wurtzite GaN with Sc on 33.3% of the cation sites, (0001) film at -3% biaxial strain, one quasi-random Ga32Sc16N48 cell; PBEsol (remark: the same calculation in r2SCAN+rVV10 missed its lab check); optical dielectric constant normal to the c-axis 6.16; ε∞ parallel to c 6.40